Calculated properties

Compound; Space group; System; Functional; TC (linear response) [K]
VCo2Pd; R-3m; transition: Curie; r2SCAN linear response, Monte Carlo; 921
FeRh2Cd; P4/mmm; transition: Curie; r2SCAN linear response, Monte Carlo; 918
Fe2Pt; I41/amd; transition: Curie; r2SCAN linear response, Monte Carlo; 1128